DFT results

amorphous Si3N4 with 4.3 NH2 and 4.3 NH per nm², reaction C4H11O3Si* + H2 → Si(nBu)(OH)3 + H* at a full inhibitor layer of butyltrihydroxysilane (bound by Si(nBu)(OH)3 + NH2* → SiC4H11O3* + NH3; 3.4 per nm²), 1.16 nm² cell / ωB97M-V//r2SCAN+rVV10 (remark: r2SCAN+rVV10 missed its lab check on layers' densities and losses; its edge-sharing tetrahedra may be unusually reactive; one patch of a glass that a learned potential made; the slab has a lower form) / activation barrier (from the adsorbed state): 3.02 eV / transition-state energy (relative to the separated reactants): 2.95 eV / reaction energy (from the separated reactants to the adsorbed products): 1.22 eV / reaction energy (from the separated reactants to the separated products): 2.47 eV / desorption energy of the gaseous product: 1.25 eV
clean Cu(111), bis(cyclopentadienyl)dimethylhafnium adsorbed on a full inhibitor layer of butanethiol (bound by BuSH → C4H9S* + ½ H2; 6.1 per nm²), less one molecule per cell,, supercell area of 1.48 nm² / transition-state theory on optB88-vdW//r2SCAN+rVV10 (remark: not checked against measurements; with estimated vibrations) / Arrhenius activation energy of molecular desorption (250 °C): 0.69 eV / log10 of the rate constant of molecular desorption in s⁻¹ (150 °C): 9.6 / log10 of the rate constant of molecular desorption in s⁻¹ (250 °C): 11.2 / log10 of the rate constant of molecular desorption in s⁻¹ (350 °C): 12.2
Si0.5Ge0.5(100)(2×1) at 1 ML H coverage (one H on each dimer atom), (cyclopentadienyl)tris(dimethylamido)hafnium adsorbed, supercell area of 1.22 nm² / ωB97M-V//r2SCAN+rVV10 (remark: not checked against measurements; one random arrangement of the alloy) / molecular adsorption energy (negative if bound): -0.81 eV
bare TiN(100) surface, reaction C6H9* + H2 → BuCCH + H* at a full inhibitor layer of 1-hexyne (bound by BuCCH → C6H9* + ½ H2; 5.6 per nm²), 1.78 nm² periodic slab, gas held at 10 Pa / transition-state theory on rev-vdW-DF2//r2SCAN+rVV10 (remark: r2SCAN+rVV10 missed its lab check on layers' densities and losses; may be too slow, as its settled product isn't used) / Arrhenius activation energy of the reaction from the adsorbed state (250 °C): 0.54 eV / log10 of the rate constant of the reaction from the adsorbed state in s⁻¹ (250 °C): 6.9 / log10 of the reverse rate constant in s⁻¹ (250 °C): 12.0 / Arrhenius activation energy of desorption of the gaseous product (250 °C): 1.14 eV / log10 of the rate constant of desorption of the gaseous product in s⁻¹ (250 °C): 7.4 / log10 of the reaction probability per collision (250 °C): -10.7
amorphous HfO2 with 6.7 OH/nm², tetrakis(dimethylamido)hafnium adsorbed on a full inhibitor layer of dichlorodimethylsilane (bound by SiMe2Cl2 + H* → SiC2H6Cl* + HCl; 3.3 per nm²), less one molecule per cell,, supercell area of 1.19 nm² / transition-state theory on ωB97M-V//r2SCAN+rVV10 (remark: not checked against measurements; one patch of a glass that a learned potential made; with estimated vibrations) / Arrhenius activation energy of molecular desorption (250 °C): 0.77 eV / log10 of the rate constant of molecular desorption in s⁻¹ (150 °C): 9.9 / log10 of the rate constant of molecular desorption in s⁻¹ (250 °C): 11.7 / log10 of the rate constant of molecular desorption in s⁻¹ (350 °C): 12.9
model SiOCH: methylated a-SiO2, 2.8 Si-CH3 nm⁻², 1.4 OH nm⁻², reaction Co(CO)3(NO) → Co(CO)2(NO)* + CO at a full inhibitor layer of (dimethylamino)trimethylsilane (bound by SiMe3(NMe2) + H* → SiC3H9* + C2H7N; 0.7 per nm²), 1.45 nm² periodic slab, gas held at 10 Pa / transition-state theory on rev-vdW-DF2//r2SCAN+rVV10 (remark: not checked against measurements; from a constrained structure, not a true saddle; one patch of a glass that a learned potential made; the slab may have a lower form; with estimated vibrations) / log10 of the net rate per site in s⁻¹, ignoring competing reactions (150 °C): -12.8 / log10 of the net rate per site in s⁻¹, ignoring competing reactions (250 °C): -10.2 / log10 of the net rate per site in s⁻¹, ignoring competing reactions (350 °C): -8.5
clean Ru(0001), reaction RuO4 → RuO3* + O* at a full inhibitor layer of 1-hexyne (bound by BuCCH → C6H9* + ½ H2; 6.3 per nm²), 1.57 nm² periodic slab, gas held at 10 Pa / transition-state theory on r2SCAN+rVV10 (remark: not checked against measurements; a higher saddle may lie on the way; from a constrained structure, not a true saddle; the adsorbed precursor is ionized, so this holds only at about one per cell; the top may be a constrained point on the way into the layer; the top of the way in, as none of the reaction's own was located; with estimated vibrations) / log10 of the prefactor of the reaction from the adsorbed state in s⁻¹ (250 °C): 12.1 / log10 of the rate constant of the reaction from the adsorbed state in s⁻¹ (250 °C): -14.6
clean W(110), reaction ZrCp(NMe2)3 → C11H22N3Zr* + H* (by C-H scission; ZrCp(NMe2)3 = (cyclopentadienyl)tris(dimethylamido)zirconium) at a full inhibitor layer of (dimethylamino)trimethylsilane (bound by SiMe3(NMe2) → SiC5H14N* + ½ H2; 2.0 per nm²), supercell area of 1.48 nm² / rev-vdW-DF2//r2SCAN+rVV10 (remark: not checked against measurements) / transition-state energy (relative to the separated reactants): 0.96 eV / activation barrier (from the adsorbed state): 1.63 eV / shift of the transition-state energy by the inhibitor (inhibited less uninhibited surface, each at its best site): 3.92 eV
clean Mo(110), MoCl5 adsorbed on a full inhibitor layer of phenylphosphonic acid (bound by PhPO3H2 → PC6H6O3* + ½ H2; 2.0 per nm²), less one molecule per cell,, 1.54 nm² periodic slab, gas held at 10 Pa / transition-state theory on optB88-vdW//r2SCAN+rVV10 (remark: not checked against measurements; with estimated vibrations) / log10 of the equilibrium fractional coverage by the intact molecule, ignoring reactions (400 °C): 0.0